Simulation summary

DFT (r2SCAN) predicts that the (131) face of monoclinic Hf2 N5 Sc4 in C2/m, monoclinic has a work function of 2.51 eV.
DFT (r2SCAN) predicts that the (0001) face of hexagonal B5 Hf1 Nb1 Sn1 Ti1 in P-6m2, hexagonal has a work function of 5.10 eV.